Simulation summary

Formula  System  Method  Remark  Result
clean tungsten (110) surface  reaction Hf(OtBu)4 → Hf(OtBu)3* + OtBu* (Hf(OtBu)4 = tetrakis(tert-butoxo)hafnium) at a full inhibitor layer of bis(dimethylamino)dimethylsilane (bound by SiMe2(NMe2)2 → SiC4H12N* + C2H6N*; 1.3 per nm²), 1.48 nm² cell  optB88-vdW//r2SCAN+rVV10  not checked against measurements; from a constrained structure, not a true saddle; the inhibitors move aside, over an unknown barrier  transition-state energy (relative to the separated reactants) 2.20 eV; activation barrier (from the adsorbed state) 3.37 eV; shift of the transition-state energy by the inhibitor (inhibited less uninhibited surface, each at its best site) 4.63 eV
methylated amorphous SiO2 (a model of SiOCH), with 2.8 Si-CH3 and 1.4 OH per nm²  reaction O-[C3H9Si]* + Ru(EtCp)2 → O-Ru(EtCp)* + [C3H9Si]EtCp (Ru(EtCp)2 = bis(ethylcyclopentadienyl)ruthenium) at a full inhibitor layer of hexamethyldisilazane (bound by SiMe3(NHSiMe3) + H* → SiC3H9* + SiC3H11N; 0.7 per nm²), 1.45 nm² cell  ωB97M-V//r2SCAN+rVV10  not checked against measurements; from a constrained structure, not a true saddle; one patch of a glass that a learned potential made; the slab may have a lower form  transition-state energy (relative to the separated reactants) 3.64 eV; activation barrier (from the adsorbed state) 4.48 eV
clean molybdenum (110) surface  reaction [C4H7O]* + Mo(cht)(CO)3 → [C4H7O]Mo(cht)(CO)2* + CO (Mo(cht)(CO)3 = tricarbonyl(cycloheptatriene)molybdenum) at a full inhibitor layer of butanal (bound by butanal → C4H7O* + ½ H2; 5.9 per nm²), 1.54 nm² cell  r2SCAN+rVV10  not checked against measurements; from a constrained structure, not a true saddle  transition-state energy (relative to the separated reactants) 3.49 eV; activation barrier (from the adsorbed state) 4.08 eV
a-Si3N4 surface bearing 4.3 NH2 groups and 4.3 NH groups per nm²  reaction [C2H3O2]* + Mo(NtBu)2(NMe2)2 → NMe2* + [C2H3O2]Mo(NtBu)2(NMe2) (Mo(NtBu)2(NMe2)2 = bis(tert-butylimido)bis(dimethylamido)molybdenum) at a full inhibitor layer of acetic acid (bound by AcOH + NH2* → C2H3O2* + NH3; 4.3 per nm²), 1.16 nm² cell  HSE06-D3(BJ)//r2SCAN+rVV10  not checked against measurements; an unconfirmed saddle; its edge-sharing tetrahedra may be unusually reactive; one patch of a glass that a learned potential made; other bonds change too; the slab has a lower form  transition-state energy (relative to the separated reactants) 1.60 eV
a-Al2O3 with a surface OH coverage of 7.2 per nm²  reaction Mo(CO)6 → Mo(CO)5* + CO at a full inhibitor layer of acetylacetone (enol) (bound by Hacac + OH* → C5H7O2* + H2O; 3.6 per nm²), less one molecule per cell,, 1.11 nm² cell  ωB97M-V//r2SCAN+rVV10  not checked against measurements; one patch of a glass that a learned potential made; the slab has a lower form  transition-state energy (relative to the separated reactants) 0.99 eV; activation barrier (from the adsorbed state) 1.53 eV; reaction energy (from the separated reactants to the adsorbed products) 0.71 eV; reaction energy (from the separated reactants to the separated products) 0.56 eV
clean ruthenium (0001) surface  reaction Ru(dmpd)2 → C14H21Ru* + H* (by C-H scission; Ru(dmpd)2 = bis(2,4-dimethylpentadienyl)ruthenium) at a full inhibitor layer of butanethiol (bound by BuSH → C4H9S* + ½ H2; 5.7 per nm²), less one molecule per cell,, 1.57 nm² cell  optB88-vdW//r2SCAN+rVV10  not checked against measurements; an unconfirmed saddle  transition-state energy (relative to the separated reactants) 2.23 eV; activation barrier (from the adsorbed state) 3.10 eV; shift of the transition-state energy by the inhibitor (inhibited less uninhibited surface, each at its best site) 4.83 eV
a-HfO2 with a surface OH coverage of 6.7 per nm²  reaction Hf(NMe2)4 → HfC8H24N4(H)* (in which the surface's O-H bond parts, with what it took from the surface in brackets; Hf(NMe2)4 = tetrakis(dimethylamido)hafnium) at a full inhibitor layer of chlorotrimethylsilane (bound by SiMe3Cl + H* → SiC3H9* + HCl; 2.5 per nm²), less one molecule per cell,, 1.19 nm² cell  HSE06-D3(BJ)//r2SCAN+rVV10  not checked against measurements; one patch of a glass that a learned potential made  transition-state energy (relative to the separated reactants) -0.99 eV; activation barrier (from the adsorbed state) 0.30 eV; shift of the transition-state energy by the inhibitor (inhibited less uninhibited surface, each at its best site) 1.49 eV